Simulation summary

Calculations on VRuIrGa [F-43m] (at 3 GPa) with MACE-MPA-0 (machine-learned potential) (remark: without LO-TO splitting) yield a top optical phonon of 231 cm⁻¹.